PET-MAD-S 1.6 (machine-learned potential) gives tetragonal rutile O2Sn (+1.5% biaxial strain in the (100) plane, other dimensions held) a frequency of the lowest Γ-point optical mode (negative values denote imaginary frequencies) of 131.1 cm-1.
HSE06 hybrid DFT predicts that tetragonal ordered Ba1.5Ca0.5Mg in P4/mmm, No. 123 (remark: doubtful: it includes the strain energy of another functional's geometry) has an enthalpy of formation of 0.0 eV atom⁻¹.
WC gives trigonal Al3Ni2Rh in P-3m1, No. 164 a density of states within about 0.2 eV of the Fermi energy of 0.551 states/eV per atom.
PET-OMat-S (machine-learned potential) gives orthorhombic I3Rb2Tl in Immm, No. 71 an atomic volume of 50 Å3/atom.
DFT (PBEsol) predicts that tetragonal AsKZn in P4/nmm, No. 129 has an enthalpy of formation of -0.4 eV atom⁻¹.
r²SCAN+D3(BJ) gives rhombohedral PbS2 in R-3m, No. 166 (remark: doubtful: it relaxed to a cell whose proportions differ from the given one's by over 8%) a theoretical Eg (direct) of 0.542 eV.
WC gives Au2HgSiTe4 in I-42m an enthalpy of formation of 0.1 eV atom⁻¹.
DFT (PBEsol) predicts that L10 NiPd has a density of states within about 0.2 eV of the Fermi energy of 1.605 states/eV per atom, a mean magnitude of the group velocity on the Fermi surface of 2.848 10⁵ m/s, a spin polarisation of the electronic states near the Fermi level of -74.95 % and a largest single-site spin moment (m_max) of 0.801 μB.
r2SCAN meta-GGA predicts that monoclinic ordered RhAsSe0.75S0.25 in Cm, No. 8 has an a of 9.724 Å, a lattice parameter b of 7.453 Å, a c-axis length of 7.645 Å, a density of 7.565 g cm⁻³, an avg. NN distance rNN of 2.420 Å and a conventional unit cell angle β of 129.0 deg.
DFT (PBEsol) gives orthorhombic BeCdSeTe in Pmm2, No. 25 an atomic volume of 25 Å3/atom.
DFT (PBEsol) gives trigonal Au2BaMgSi2 in P-3m1, No. 164 a bulk modulus K of 79 GPa.
r²SCAN+D4 gives hexagonal BaCaOS in P63mc, No. 186 a frequency of the lowest Γ-point optical mode (negative values denote imaginary frequencies) of 50.56 cm-1, an average high-frequency dielectric constant of 3.682, a mean long-wavelength refractive index of 1.919 and a birefringence n∥ − n⊥ relative to the optic axis of -0.009.
r2SCAN meta-GGA predicts that V3Al4 in Immm has a theoretical energy band gap of 0.0 eV.
RPA@r²SCAN gives cubic H6IrKSr in F-43m, No. 216 an enthalpy of formation of -0.6 eV atom⁻¹.
r2SCAN meta-GGA gives trigonal Al2GaP3 in P3m1, No. 156 (at 8 GPa) an atomic volume of 19 Å3/atom.
mTASK predicts that orthorhombic CaMgN4Sr2Zn2 in Amm2, No. 38 has a theoretical energy band gap of 1.7 eV.